Simulation summary

Ba12Cl5F19 [P-62m]; DFT-r2SCAN; heat of formation: -3.95 eV/atom
CsLu5Se8 [Immm]; r²SCAN with spin-orbit coupling; spin-orbit split-off energy Δ_SO (r2SCAN): 0.429 eV; r2SCAN spin splitting at the valence band maximum: 0.000 meV; Rashba parameter at the VBM (r2SCAN): 0.00 eV Å; r2SCAN spin splitting at the conduction band minimum: 0.000 meV; α_R (CBM, r2SCAN): 0.00 eV Å
BaLaFe7 [R-3m]; DFT-r2SCAN; heat of formation: 0.36 eV/atom
LuNpF6 [Pmn21]; DFT-r2SCAN; ρ: 8.39 g/cm³; signed distance to the hull of all other phases (positive above): 33 meV/atom; cohesive energy per atom: 6.02 eV/atom